{"formula": "Zr6NiTe2", "sg": "P-62m", "case": "(0001)-plane biaxial strain: +3.6%", "xc": "DFT (LDA)", "electronic density of states near the Fermi level (within about 0.2 eV) [states/eV per atom]": 0.740}
{"formula": "PtNi3Ge2Si2", "sg": "Pm", "case": "uniaxially strained by +2% along [001]", "xc": "DFT-PBE", "electronic density of states near the Fermi level (within about 0.2 eV) [states/eV per atom]": 0.325}
{"formula": "ordered Hf0.75Ti0.25N", "sg": "Pm-3m", "xc": "DFT-PBE", "electronic density of states near the Fermi level (within about 0.2 eV) [states/eV per atom]": 0.382}
{"formula": "WVS4", "sg": "P-6m2", "case": "-2% biaxial strain in the (0001) plane", "xc": "SCAN", "electronic density of states near the Fermi level (within about 0.2 eV) [states/eV per atom]": 0.131, "spin polarization P close to the Fermi level [%]": -48.55, "max. atomic spin moment m_s [μ_B]": 0.939}
{"formula": "Ag6ZnSi", "sg": "Pmm2", "xc": "WC", "electronic density of states near the Fermi level (within about 0.2 eV) [states/eV per atom]": 0.242}
{"formula": "Ta5VN3", "sg": "Cm", "xc": "WC", "electronic density of states near the Fermi level (within about 0.2 eV) [states/eV per atom]": 0.410}
{"formula": "VW3CN3", "sg": "P3m1", "xc": "WC", "electronic density of states near the Fermi level (within about 0.2 eV) [states/eV per atom]": 0.432}
{"formula": "3C-elemental silver", "xc": "DFT-PBE", "electronic density of states near the Fermi level (within about 0.2 eV) [states/eV per atom]": 0.262, "avg. Fermi velocity v_F [10⁵ m/s]": 14.26}
{"formula": "In2Al2PAs3", "sg": "R3m", "case": "(11-20)-plane biaxial strain: -2.4%", "xc": "BLYP", "electronic density of states near the Fermi level (within about 0.2 eV) [states/eV per atom]": 0.425}
{"formula": "MnFe3", "sg": "P-6m2", "xc": "DFT-r2SCAN", "electronic density of states near the Fermi level (within about 0.2 eV) [states/eV per atom]": 1.160, "avg. Fermi velocity v_F [10⁵ m/s]": 3.231}
{"formula": "NiZnGa4", "sg": "C2/m", "case": "-1.5% biaxial strain in the (001) plane", "xc": "DFT-PBEsol", "electronic density of states near the Fermi level (within about 0.2 eV) [states/eV per atom]": 0.316, "mean in-plane normal stress in the tension-positive convention [GPa]": -2.343}
{"formula": "L12 PdCu3", "case": "under biaxial strain of -4.5% in the (001) plane, other dimensions fixed", "xc": "DFT-PBE", "electronic density of states near the Fermi level (within about 0.2 eV) [states/eV per atom]": 0.329, "avg. Fermi velocity v_F [10⁵ m/s]": 7.611}